First-principles data

According to MACE-MPA-0 (machine-learned potential), a neutral vacant Ta site (site 2 of 3) in W6Ta5Hf [C2/m] (supercell size: 24 atoms, reference: pure elements) has a formation energy of 4.89 eV.

At the DFT (LDA) level, a neutral vacant Zn site in Zn3AuRhIrZr3 [P3] (supercell size: 27 atoms, reference: pure elements) (remark: doubtful: it includes the strain energy of another functional's geometry) shows a formation energy of 2.30 eV.